Calculated properties

alpha-gallium nitride, B-for-Ga substitution complexed with a Mn-for-Ga substitution, charge +1, spin 3/2, about C1 symmetry, nucleus: Ga with 4 N at 1.93 to 2.00 Å, 3.11 Å from the atom with the most spin / PBEsol on HSE06 geometries (remark: the isotropic part lacks core polarization) / Fermi contact term for ⁶⁹Ga: 20.8 MHz / b(⁶⁹Ga) (axial hf term, A∥ = a + 2b): 1.84 MHz